- Ba2Pt6GeAs [R-3m, no. 166]: r²SCAN (remark: metallic, and in good metals electrons carry most of the heat) bulk over shear modulus 3.90, longitudinal sound speed 3.61 km/s, transverse sound speed 1.58 km/s, mean sound speed 1.78 km/s, Debye temperature 190 K, minimum lattice thermal conductivity 0.48 W/(m K)
- KH2PO4 [P21/c]: r²SCAN bulk over shear modulus 1.93, longitudinal sound speed 4.35 km/s, transverse sound speed 2.41 km/s, mean sound speed 2.69 km/s, Debye temperature 349 K, minimum lattice thermal conductivity 0.97 W/(m K) [experiment: KH2PO4 (I-42d): longitudinal speed of sound = 5.5 km/s, Debye temperature = 237 K (from elastic constants)]
- CaNi2Al [P63/mmc, no. 194]: r²SCAN (remark: metallic, and in good metals electrons carry most of the heat) bulk over shear modulus 2.05, longitudinal sound speed 5.19 km/s, transverse sound speed 2.82 km/s, mean sound speed 3.15 km/s, Debye temperature 357 K, minimum lattice thermal conductivity 0.88 W/(m K)
- Yb3Ge5 [P-62m]: r²SCAN (remark: metallic, and in good metals electrons carry most of the heat) bulk over shear modulus 1.24, longitudinal sound speed 3.77 km/s, transverse sound speed 2.35 km/s, mean sound speed 2.59 km/s, Debye temperature 278 K, minimum lattice thermal conductivity 0.61 W/(m K)
- Y6GaTe3S2 [C2/m, no. 12]: r²SCAN+rVV10 (remark: metallic, and in good metals electrons carry most of the heat) bulk over shear modulus 1.61, longitudinal sound speed 4.86 km/s, transverse sound speed 2.83 km/s, mean sound speed 3.14 km/s, Debye temperature 317 K, minimum lattice thermal conductivity 0.67 W/(m K)
- Ti45Se16 [C2/m, no. 12]: r²SCAN (remark: metallic, and in good metals electrons carry most of the heat) bulk over shear modulus 1.84, longitudinal sound speed 6.26 km/s, transverse sound speed 3.52 km/s, mean sound speed 3.91 km/s, Debye temperature 458 K, minimum lattice thermal conductivity 1.1 W/(m K)
- Zr3CSbN [P-3m1, no. 164]: r²SCAN (remark: metallic, and in good metals electrons carry most of the heat) bulk over shear modulus 2.80, longitudinal sound speed 5.80 km/s, transverse sound speed 2.85 km/s, mean sound speed 3.20 km/s, Debye temperature 379 K, minimum lattice thermal conductivity 1.0 W/(m K)
- W2TeSe3 [Pm, no. 6]: r²SCAN+rVV10 bulk over shear modulus 1.64, longitudinal sound speed 3.05 km/s, transverse sound speed 1.77 km/s, mean sound speed 1.96 km/s, Debye temperature 206 K, minimum lattice thermal conductivity 0.45 W/(m K)
- Ba2GeSe4 [P21/m, no. 11]: r²SCAN+rVV10 bulk over shear modulus 1.99, longitudinal sound speed 3.20 km/s, transverse sound speed 1.75 km/s, mean sound speed 1.95 km/s, Debye temperature 186 K, minimum lattice thermal conductivity 0.38 W/(m K)
- GaGeSbSe [P3m1, no. 156]: r²SCAN+rVV10 bulk over shear modulus 1.58, longitudinal sound speed 3.21 km/s, transverse sound speed 1.88 km/s, mean sound speed 2.08 km/s, Debye temperature 206 K, minimum lattice thermal conductivity 0.43 W/(m K)
- Zr4NiCu [P4/mcc, no. 124]: r²SCAN (remark: metallic, and in good metals electrons carry most of the heat) bulk over shear modulus 7.51, longitudinal sound speed 4.37 km/s, transverse sound speed 1.47 km/s, mean sound speed 1.67 km/s, Debye temperature 187 K, minimum lattice thermal conductivity 0.58 W/(m K)
- TiVCrMn [P4mm]: r²SCAN (remark: metallic, and in good metals electrons carry most of the heat) bulk over shear modulus 1.34, longitudinal sound speed 5.18 km/s, transverse sound speed 3.16 km/s, mean sound speed 3.49 km/s, Debye temperature 433 K, minimum lattice thermal conductivity 1.1 W/(m K)